Calculated properties

We ran PBEsol on CoGeNiSi [Pmm2] and found that its density of states within about 0.4 eV of the Fermi level is 0.479 states/eV per atom.